Calculated properties

## rhombohedral Ti<sub>2</sub>CO in R-3m, (11-20) facet, 6.0 Å film
DFT (PBEsol) results
work function: 3.5 eV

## tetragonal RuCuAl<sub>4</sub> in I422, (100) facet, 6.0 Å film
vdW-DF-cx results
work function: 4.4 eV

## rock-salt scandium monosulfide, (110) facet, 5.5 Å film
r2SCAN+rVV10 results
work function: 2.8 eV

## Cu3Au-type La<sub>3</sub>In, (111) facet, 11.7 Å film
DFT (PBEsol) results
work function: 2.5 eV

## trigonal WSiC<sub>2</sub> in P3m1, (11-20) facet, 7.7 Å film
DFT (LDA) results
work function: 4.8 eV

## tetragonal HfGa<sub>2</sub> in I4<sub>1</sub>/amd, (001) facet, 6.3 Å film
DFT (PBEsol) results
work function: 4.1 eV

## trigonal HfSeTe in P3m1, 2D form, 1 layer
PBE+D3(BJ) results
work function: 4.8 eV

## rhombohedral PtTe in R-3m, 2D form, 3 layers
DFT (PBE) results
work function: 4.5 eV

## monoclinic ordered Hf<sub>0.5</sub>Ti<sub>0.5</sub>Si in P2<sub>1</sub>/m, (010) facet, 3.7 Å film
DFT (r2SCAN) results
work function: 4.2 eV

## rhombohedral SnPbSi<sub>6</sub> in R3m, (11-20) facet, 4.1 Å film
DFT (PBE) results
work function: 4.7 eV

## tetragonal PtNiSi<sub>2</sub> in P4mm, (110) facet, 9.2 Å film
WC results
work function: 4.8 eV

## titanium diselenide (TiSe<sub>2</sub>), neutral Ti vacancy in a sheet, 36-atom cell
DFT (PBEsol) results
remark: doubtful
work function: 5.8 eV

## hexagonal CrMo<sub>3</sub>C<sub>2</sub>N<sub>2</sub> in P-6m2, (11-20) facet, 4.2 Å film
DFT (PBEsol) results
remark: doubtful
work function: 4.2 eV

## In3Te4 in R-3m, sheet, 2 layers
PBE+D3(BJ) results
work function: 5.0 eV

## tetragonal CoCu<sub>3</sub> in P4/mmm, (110) facet, 3.5 Å film
DFT (PBEsol) results
work function: 4.8 eV

## monoclinic VSn<sub>2</sub>SSe<sub>5</sub> in Cm, 2D form, 1 layer
DFT (LDA) results
remark: doubtful
work function: 5.8 eV

## monoclinic Au<sub>9</sub>HgSn<sub>2</sub> in C2, (100) facet, 4.4 Å film
DFT (PBE) results
work function: 4.7 eV

## copper (Cu), (111)-oriented slab, about 8 Å thick, with Co for the outermost Cu
DFT (PBEsol) results
work function: 5.3 eV

## monoclinic Cu<sub>2</sub>Al<sub>3</sub> in C2/m, (010) facet, 4.4 Å film
PBE+D3(BJ) results
work function: 4.1 eV

## Cu3Au-type Ni<sub>3</sub>Mn, (111) facet, 4.0 Å film
PW91 results
work function: 4.5 eV

## RuGe in Pm-3m, (110) surface, 8.5 Å film
DFT (r2SCAN) results
work function: 4.7 eV

## nisbite (nickel diantimonide), (100) facet, 7.8 Å film
DFT (LDA) results
work function: 4.6 eV

## hexagonal LuAuGe in P6<sub>3</sub>mc, (11-20) facet, 6.7 Å film
DFT (PBE) results
work function: 4.3 eV

## C49-titanium disilicide, (001) facet, 3.6 Å film
DFT (LDA) results
work function: 4.5 eV
observed: TiSi2 (Fddd): work function = 3.95 eV